With a model fitted to full electron-phonon transport (PBEsol, on bands fitted to HSE06's), we obtain for Zn2CdMgS4 (I-4) (carriers: electrons) a maximum n-type power factor of 3.8 μW/(cm K²).
With a model fitted to full electron-phonon transport (PBEsol, on bands fitted to HSE06's, with spin-orbit coupling), we obtain for CdAg2SiSeS3 (Cm) a maximum n-type power factor of 5.1 μW/(cm K²).
With a model fitted to full electron-phonon transport (PBEsol, on bands fitted to HSE06's), we obtain for ZnLaPO (P4/nmm) a maximum n-type power factor of 3.7 μW/(cm K²).
With a model fitted to full electron-phonon transport (PBEsol, on bands fitted to HSE06's), we obtain for Rb6AlSb3 (P21/m) a maximum n-type power factor of 5 μW/(cm K²).
With a model fitted to full electron-phonon transport (PBEsol, on bands fitted to HSE06's), we obtain for ZnTbPO (P4/nmm) a maximum n-type power factor of 4.5 μW/(cm K²).